DFT results

## HfAs2 (space group Pnma), (102) surface
r2SCAN results
E$_{surf}$: 1.09 J/m^2

## La-Sn compound La$_{2}$Sn (space group I4/mmm, no. 139), (105) face
r2SCAN+rVV10 results
E$_{surf}$: 0.97 J/m^2

## Tl$_{2}$TeO$_{4}$ (space group P4$_{2}$/mbc, no. 135)
r2SCAN results
volume per atom: 19.4 Å^3/atom

## copper indium gallium oxide CuInGaO$_{4}$ (space group P2/m, no. 10), (110) face
r2SCAN results
E$_{surf}$: 0.94 J/m^2

## Mn-Al compound Mn$_{5}$Al$_{8}$ (space group I4/m, no. 87)
r2SCAN results
ΔE$_{f}$: -0.24 eV/atom
measured: Mn5Al8 (R3m): formation enthalpy = -40.8 kcal/mol, or -0.136 eV/atom (298 K)

## Mg-Ta-Ru compound Mg$_{2}$Ta$_{2}$Ru$_{3}$ (space group I4/mmm, no. 139)
r2SCAN results
modulus of rigidity: 95 GPa
modulus of elasticity: 229 GPa

## silver lead vanadium oxide AgPb$_{4}$V$_{3}$O$_{12}$ (space group P-3, no. 147), (11-20) face, slab: large
the study of adsorption in HSE06+D4 (starting from r2SCAN's structures) results
OH adsorption energy (HSE06+D4): 1.57 eV

## palladium platinum arsenide PdPt$_{2}$As (space group Cmcm, no. 63)
r2SCAN results
modulus of rigidity: 40 GPa
modulus of elasticity: 113 GPa

## strontium calcium arsenide Sr$_{2}$Ca$_{3}$As$_{3}$ (space group P6$_{3}$/mcm, no. 193)
HSE06 results
calculated band gap: 0.00 eV

## Sb4Te (space group R-3m)
r2SCAN+D4 results
volume per atom: 31.2 Å^3/atom

## aluminum niobium chloride AlNbCl$_{8}$ (space group C2/c, no. 15)
HSE06 results
calculated direct band gap: 3.48 eV
calculated band gap with SOC: 3.44 eV

## Ti-Ni-Al compound TiNiAl$_{2}$ (space group Cmcm, no. 63)
r2SCAN+rVV10 results
average energy of a set of vacancies: 1.64 eV

## MgAl$_{2}$Ge$_{4}$As$_{2}$Te$_{2}$ (space group P-3m1, no. 164)
r2SCAN+rVV10 results
modulus of rigidity: 31 GPa
modulus of elasticity: 81 GPa

## titanium boride TiB$_{4}$ (space group C2/m, no. 12)
r2SCAN results
volume per atom: 8.2 Å^3/atom

## BaThSc2OsGeN (space group P4/nmm)
r2SCAN results
B$_{0}$: 58 GPa

## Ba$_{8}$Ta$_{14}$WTcO$_{48}$ (space group C2, no. 5)
r2SCAN results
remark: the magnetic order is undecided
maximum magnetic moment on an individual atom: 1.70 Bohr magnetons
magnetisation μ$_{0M}$: 0.03 T
energy of the lowest non-ferromagnetic order relative to the ferromagnetic state: 0.0 meV per magnetic atom